Simulation summary

Crystal & Symmetry & Case & Theory & Remark & Defect formation energy [eV] \\
\hline
Mg4SnSi3N8 & P-4 & neutral interstitial H, 32-atom cell, from the pure elements & DFT-r2SCAN & doubtful: it includes the strain energy of another functional's geometry & 2.68 \\
Ti2GeSi3 & C222 & neutral vacancy on the Ti sublattice (site 3 of 3), 24-atom cell, from the pure elements & PW91 & doubtful: it includes the strain energy of another functional's geometry & 3.55 \\
GaAl5N6 & P3m1 & neutral vacancy on the Al sublattice (site 1 of 5), 48-atom cell, from the pure elements & SevenNet-0 (machine-learned potential) & - & 8.56 \\
SnPb5S4Se2 & P2/m & neutral S-on-Pb antisite (site 3 of 3), 24-atom cell, from the pure elements & r²SCAN+rVV10 & - & 2.99 \\
PbMgSeTe & R3m & neutral Te-on-Pb antisite, 28-atom cell, from the pure elements & PET-OMat-S (machine-learned potential) & - & 1.78 \\
Sr4Au4AsPBi2 & Imm2 & neutral vacancy on the Bi sublattice, 24-atom cell, from the pure elements & SevenNet-0 (machine-learned potential) & - & 0.77 \\
Ge5Si3 & R3m & neutral Ge interstitial, 32-atom cell, Si-rich & DFT-PBEsol & - & 2.99 \\
α-GeTe & R3m & neutral Ge-on-Te antisite, under -1.5% of biaxial strain in the (0001) plane, 32-atom cell, Ge-rich & DFT-PBE & - & 0.99 \\